Calculated properties

r2SCAN meta-GGA gives a (001) slab of anti-Ruddlesden-Popper Ba4Bi2O (remark: the crystal distorts in a learned potential) an E_vac − E_VBM (semilocal DFT) of 3.52 eV and an electron affinity (semilocal DFT) of 2.63 eV.